Simulation summary

Formula; Symmetry; Method; Result; measured
Cl4TiV; P2/m, #10; r2SCAN+U+rVV10; "density 3.08 g/cm³; energy above competing phases 22 meV/atom"; -
Y4Rh7Ge6; I4/mmm; DFT (r2SCAN); volume 17.8 Å³ per atom; -
FePO4; Cmcm; hybrid DFT (HSE06); formation energy -2.11 eV per atom; FePO4 (phase not stated): formation enthalpy -1297.5 kJ/mol (298 K)
Mo2N3V; P6_3/mmc, #194; DFT (r2SCAN); "shear modulus 205 GPa; Young's modulus 507 GPa"; -